We ran EAM (force field) on CoCu(11-20) surface in R-3m (8.6 Å slab) and found that its specific surface energy is 1.99 J m-2.